{"formula": "Rh₃CuGa₂", "sg": "P3̄m1, No. 164", "xc": "optB88-vdW+SOC", "calculated bandgap [eV]": 0.00}
{"formula": "ZrTiMo2Si4", "sg": "Pm", "xc": "TM", "calculated bandgap [eV]": 0.00}
{"formula": "BaSbAsO6", "sg": "P312", "xc": "DD-r²SCANH", "calculated bandgap [eV]": 6.67}
{"formula": "PbVO₂H", "sg": "P4/mmm, No. 123", "case": "on the lattice of BaVO2H", "xc": "HSE06", "remark": "doubtful", "calculated bandgap [eV]": 1.02}